DFT results

LaRuRhAs₂ [I4̄m2, no. 119] / HSE06 hybrid DFT / bulk modulus B: 110 GPa
Rb₄Sn₃GeSb₂Bi₂ [Cm, no. 8] / r2SCAN meta-GGA / bulk modulus B: 23 GPa
Sc₂ZrGaC [P4/mmm, no. 123] / HISS / bulk modulus B: 127 GPa
Zr₃TiIn₂C₂ [P3m1, no. 156] / DFT (PBEsol) / bulk modulus B: 130 GPa
AgHg₂Cu₃ [P3̄m1, no. 164] / HSE06 hybrid DFT / bulk modulus B: 96 GPa
CdMg₃Te₄ [Pmm2, no. 25] / HSE06 hybrid DFT / bulk modulus B: 38 GPa
Hf₂MoAu [P4/mmm, no. 123] / HSEsol / bulk modulus B: 166 GPa
Ti2SiN [R-3m] / DFT (PBEsol) / bulk modulus B: 183 GPa